{"formula": "4H-silicon carbide", "sg": "P6_3mc, no. 186", "case": "substitutional oxygen on the carbon site next to substitutional phosphorus on the silicon site (O_C–P_Si), 4H polytype, charge +2, spin 1/2, on the hexagonal site of C and the quasi-cubic site of Si, about Cs symmetry, nucleus: C with 1 P at 1.78 Å and 3 Si at 1.91 to 1.93 Å, 1.78 Å from the atom with the most spin, mean of 3 alike", "xc": "PBEsol on HSE06 geometries", "¹³C Fermi contact term a [MHz]": 4.52, "dipolar part of the ¹³C hyperfine interaction, (A∥ − A_iso)/2 [MHz]": 6.53, "Voronoi spin population of the atom [electrons]": 0.064}